Simulation summary

- Mg in place of Hf in the a-HfO<sub>2</sub> stack between TiN(001) electrodes, with an added 5.2 O/nm², 3.1 Å from the electrode's outer plane at interface 1, in the amorphous HfO2, at a site bonded to 1 N + 7 O, 8.6×10¹³ per cm²: LAK (remark: one site in one model; includes a wider rearrangement of the stack; only its sign was checked against measurements) shift of the electron barrier (positive if the effective work function rises) 0.14 eV